{"formula": "clean TiN(100) vs. a-Al2O3 with 7.2 OH/nm²", "case": "initial uptake of bis(tert-butylimido)bis(dimethylamido)molybdenum after the inhibitor bis(dimethylamino)dimethylsilane (100 Pa; a layer with a one-molecule gap in each cell wherever it stays), precursor pressure of 10 Pa", "xc": "transition-state theory on optB88-vdW//r²SCAN+rVV10 (no better than guessing on published processes)", "remark": "r2SCAN+rVV10 missed its lab check on sticking probabilities; first steps on ideal surfaces, not a film's selectivity; one patch of a glass that a learned potential made; the slab has a lower form; this approach missed its lab check on selectivity; uptake on TiN(100) may be too high", "decimal log of the ratio of uptake rates on TiN(100) and on Al2O3 at 150 °C": 0.2}